Calculated properties

Formula	Case	Theory	Remark	Result
3-layer stack of InSe in AbbA BaaB AbbA stacking	sites lettered from the bottom, anions in capitals	optB86b-vdW	not checked against measurements	valence band edge referenced to the upper vacuum level -5.708 eV; CBM energy referenced to the top-surface vacuum level -4.878 eV
5-layer stack of BN in Ab Bc Ca Ab Bc stacking	sites lettered from the bottom, anions in capitals	HSE06 on r²SCAN+rVV10 geometries	not checked against measurements	E_VBM(K) − E_vac (top side) -6.160 eV; VBM weight on layer 1 from the bottom 100 %; VBM weight on layer 2 from the bottom 0.00 %; VBM weight on layer 3 from the bottom 0.00 %; VBM weight on layer 4 from the bottom 0.00 %; VBM weight on layer 5 from the bottom 0.00 %
a 5-layer stack of WSe2 in AbA BcB CaC AcA BaB stacking	sites lettered from the bottom, anions in capitals	r²SCAN+rVV10	not checked against measurements	absolute Γ-point VBM position (referenced to the vacuum above) -5.034 eV; VBM weight on layer 1 from the bottom 2 %; VBM weight on layer 2 from the bottom 18 %; VBM weight on layer 3 from the bottom 41 %; VBM weight on layer 4 from the bottom 32 %; VBM weight on layer 5 from the bottom 6 %
bilayer of α-In2Se3-type In2S3 (fourfold side down) in AbBcA BaAcB stacking	sites lettered from the bottom, anions in capitals	rev-vdW-DF2	not checked against measurements; rough, as the gap is nearly or fully closed; a layer's own planes slip at some shifts, so it may keep its form only by symmetry	valence band edge referenced to the upper vacuum level -7.191 eV; CBM energy referenced to the top-surface vacuum level -7.193 eV
4 ML MoS2 with layer sequence (AbA)(BcB)(CaC)(AbA)	sites lettered from the bottom, anions in capitals	LDA	not checked against measurements	valence band edge referenced to the upper vacuum level -5.537 eV; CBM energy referenced to the top-surface vacuum level -4.717 eV
a parallel bilayer of MoSe2 in AbA BcB stacking	under a vertical pressure of 1 GPa, sites lettered from the bottom, anions in capitals	HSE06 on r²SCAN+rVV10 geometries	not checked against measurements	absolute Γ-point VBM position (referenced to the vacuum above) -5.517 eV; VBM weight on layer 1 from the bottom 47 %; VBM weight on layer 2 from the bottom 53 %; CBM energy at the K point referenced to the top-surface vacuum level -3.880 eV; layer-resolved CBM weight (layer 1, numbered bottom to top) 100 %; layer-resolved CBM weight (layer 2, numbered bottom to top) 0.00 %
a stack of MoSe2, WSe2 and WSe2 (bottom to top) in AbA BaB AbA stacking	sites lettered from the bottom, anions in capitals, strained to a common lattice	optB86b-vdW	not checked against measurements	valence band edge referenced to the upper vacuum level -5.119 eV; CBM energy referenced to the top-surface vacuum level -4.039 eV
4-monolayer WS2 film stacked AbA, CaC, BcB, CbC from bottom to top	sites lettered from the bottom, anions in capitals	HSE06 on r²SCAN+rVV10 geometries	not checked against measurements	absolute Γ-point VBM position (referenced to the vacuum above) -5.520 eV; VBM weight on layer 1 from the bottom 17 %; VBM weight on layer 2 from the bottom 46 %; VBM weight on layer 3 from the bottom 31 %; VBM weight on layer 4 from the bottom 6 %; CBM energy at the K point referenced to the top-surface vacuum level -3.804 eV